Computed values

## the first intermediate in the aqueous cleavage of the Si-O bond of Si(OSiH3)(OH)2-OSiH3 (a cluster model of SiO2) by HF, 2 further explicit waters, etchant at 1 mol/L, associative path; at this point: adduct
B3LYP-D4/C-PCM results
Si–O(leaving group) distance: 1.795 Å
new Si–F bond length: 1.736 Å
angle θ between the newly formed bond and the bond to the leaving group (LG): 180 °

## a-SiO2 functionalized with OH at 4.1 groups/nm², W atom (in F3W; bonded to 3 F, and to 3 O of the surface) of the adsorbed product of the step O-H* + (O)2WF4* → (O)3WF3* + HF (earlier: WF6 binds at O-H and loses F as HF, then the grafted group loses F as HF to another O-H), surface concentration Γ = 0.69 nm⁻²
HSE06 ΔSCF on r²SCAN+rVV10 geometries results
remark: its lab check passed, but had no case like this; one small patch, and a learned potential made the glass; the surface is metastable, as it has a lower form; its calibration, in a metal, may not carry over; the product may have lower forms; less sure, as electrons probably drifted into a level that the hole pulls down; functionals disagree widely; less sure for a transition metal in a compound
W 4f7/2 BE (vs. E_vac of the adsorbate-free surface, one-point calibration to experiment): 44.01 eV

## Ga-doped Ru(0001) with 0.25 ML Ga substituted in the surface layer
RPBE results
remark: the added element's arrangement is assumed
work function: 4.63 eV

## amorphous In-Zn oxide (In:Zn = 1:5), O atom (bonded to 4 Zn; 3.31 Å from the defect) at interstitial H (charge +1; as a hydroxyl; nearest metals Zn at 2.4 Å, Zn at 2.5 Å, Zn at 2.6 Å, Zn at 2.6 Å and Zn at 2.7 Å)
DFT-r2SCAN results
remark: not checked against measurements; a learned potential made the glass; includes a lasting rearrangement of the glass; without the cell's charged background, about 0.2 eV higher per unit of positive charge; with the core hole its sign may differ
initial-state O 1s core-level binding energy shift relative to the O average in the defect-free film: -0.49 eV
ΔEB(O 1s, initial state) with respect to the same site in the defect-free cell: -0.17 eV

## threefold-coordinated Ga atom with one dangling bond and three N neighbours, near the interface between Si3N4 and the polar faces of Al0.25Ga0.75N, 0.6 Å into the Al0.25Ga0.75N from interface 1, the metal face, (0001), of Al0.25Ga0.75N against Si3N4, total charge 0, reaction: Ga-H + HF → Ga-F + H2
DFT-HSE06 results
remark: one path at one site in one model; the bonds that change differ from those named; the start was held apart, and is no minimum; not checked against measurements
reaction energy: -2.45 eV

## Pd3As [I-4], r2SCAN-relaxed structure
LAK + Boltzmann transport with a constant relaxation time results
remark: the same calculation in r2SCAN missed its lab check on Hall coefficients for a constant mean free path; the mean Hall coefficient's sign depends on the scattering that is assumed; so anisotropic that a polycrystal's value can lie far from the mean
weak-field ordinary Hall coefficient at 295 K with the magnetic field along the a axis: 0.037 ×10⁻¹⁰ m³/C
initial slope dρ_H/dB of the ordinary Hall resistivity at 295 K for B ∥ c (negative if electron-like): 2.82 ×10⁻¹⁰ m³/C
orientationally averaged weak-field ordinary Hall coefficient at 295 K: 0.965 ×10⁻¹⁰ m³/C

## baddeleyite-type hafnium oxide, phosphorus dopant on a hafnium site (P_Hf)
DFT-r2SCAN results
Bader charge of the P atom in charge state +1: 3.84 e
Bader charge of the P atom in charge state -1: 2.34 e

## CCHCCHC(ads) → CCHC(ads) + CHC(ads) on Ni(111)
rev-vdW-DF2 results
remark: this method missed its lab check
energy barrier for the surface reaction from the adsorbed initial state: 1.47 eV

## Rh(CH2CHCH2)3/SiH3N(CH3)2 thermal ALD process for RhSi on Si-terminated RhSi(011) (MnP type, b < a < c setting), doses: 10 Pa for 2 s then 100 Pa for 10 s, with 5 s purges
a mean-field microkinetic model on r²SCAN+rVV10//rev-vdW-DF2 (worse than guessing on published processes) results
remark: this model missed its lab check; growth from the precursor alone may be false; the precursor already loosens a ligand as it lands; the model has no sink for the precursor's carbon, so any that stays limits growth; no growth of RhSi, with solid SiC favoured; that may be false, as this functional puts deposition too far uphill
net number of Rh atoms deposited per unit area per cycle at 100 °C: 0.13 atoms/nm²
net number of Si atoms deposited per unit area per cycle at 100 °C: 0.18 atoms/nm²

## Si(001)-(2×1) with all other surface sites capped by H, reaction PH3(g) → PH2* + H* (dissociative adsorption) at neighbouring atoms of two dimers in one row (bare Si and bare Si), surface supercell of 2.36 nm²
ωB97M-V//r²SCAN+rVV10 results
remark: not checked against measurements
energy of adsorption before reaction, with negative values for bound states: -1.18 eV
reaction energy ΔE, separated reactants → product: -2.92 eV

## SiCl3CH3* → SiCl2CH3* + Cl* on Mo(110)
r²SCAN+rVV10//rev-vdW-DF2 results
remark: the same calculation in rev-vdW-DF2 missed its lab check; the saddle is mainly another motion than the bond's breaking
energy barrier for the surface reaction from the adsorbed initial state: 0.21 eV
TS energy vs. gas-phase reactant: -0.59 eV

## tBuNH2 adsorbed on bare Co(0001), molecular adsorption, coverage 1.19 nm⁻²
vdW-DF2 results
length of the shortest adsorbate-to-surface N-Co bond: 2.25 Å